- LaPdGaZn [R3m, no. 160]: HSE06 (remark: doubtful: it includes the strain energy of another functional's geometry) formation enthalpy -0.7 eV atom⁻¹
- RbOsF6 [R-3], on the lattice of KOsF6: evGW0@r2SCAN calculated VBM–CBM gap 6.4 eV
- KAuS₃ [C2/c, no. 15]: PBEsol (remark: without LO-TO splitting) highest-frequency Γ mode without LO–TO splitting 410 cm-1
- MgSnSe2 [R-3m], at 2 GPa: LDA V/N 23 Å3/atom
- Cs2NaLiS2 [P-4m2]: PET-OMat-S (machine-learned potential) (remark: without LO-TO splitting) highest-frequency Γ mode without LO–TO splitting 281 cm-1
- trigonal BaSi₂ [P3̄m1, no. 164], (101̄0)-plane biaxial strain: +1.5%, cell clamped out of plane: r2SCAN+rVV10+SOC DOS near EF (about ±0.2 eV) 0.276 states/eV per atom, mean Fermi velocity ⟨vF⟩ 5.599 10⁵ m/s, E(ε) − E(0) 4.047 meV per atom, mean biaxial stress (tension positive) 1.799 GPa
- NiRe2O8 [P-3m1], +1% biaxial strain in the (0001) plane: HSE06 maximum site-projected spin moment 1.769 Bohr magnetons
- Cs₂MoOF₅ [I4mm, no. 107], ε_biax = -2.4% in the (001) plane: mBJ maximum site-projected spin moment 0.936 Bohr magnetons
- TlInTe₂ [I4̄m2, no. 119]: r2SCAN (remark: without LO-TO splitting) highest-frequency Γ mode without LO–TO splitting 177 cm-1
- Pt₃Sb [P6₃/mmc, no. 194]: PBEsol V/N 17 Å3/atom
- BaRhPO₆ [P312, no. 149]: SevenNet-0+D3(BJ) (machine-learned potential) bulk modulus B 103 GPa
- SrCuAgGeS3Se [P1]: MS0 reciprocal of the direction-averaged inverse hole effective mass 0.754 m0, ΔH_mix relative to SrAg₂GeS₃Se (P1) and SrCu₂GeS₃Se (P1) 5.215 meV per atom
- Ga₆P₂As₃Sb [P4̄m2, no. 115], ε_biax = +1% in the (001) plane: r2SCAN (remark: without LO-TO splitting) highest-frequency Γ mode without LO–TO splitting 354 cm-1
- CaRuCdH₆ [Cm, no. 8]: PBEsol CBM effective mass 0.71 m0
- Hf₃ZrIn₂C₂ [P3m1, no. 156]: LDA (VWN) DOS near EF (about ±0.2 eV) 0.269 states/eV per atom
- SnGeO₄ [Pmmm, no. 47]: rigid-ion Morse (force field) lowest zone-centre optic mode frequency (negative when imaginary) 100.6 cm-1